We ran PBEsol ΔSCF on r2SCAN+rVV10 geometries on a surface Al atom (bonded to 9 Al, and to Si of the adsorbate; 0.2 Å above the adsorbate-free surface's top heavy atom) beside the adsorbed product of the step SiH4 → SiH3* + H* on clean Al(111) surface (at a coverage of 0.91/nm²) (remark: its lab check passed, but had no case like this; the product may have lower forms) and found that its Al 2p3/2 core-level binding energy (CLBE, Fermi-level reference, aligned to one measured peak) is 72.52 eV and its Al 2p3/2 CLS relative to the substrate component is -0.12 eV.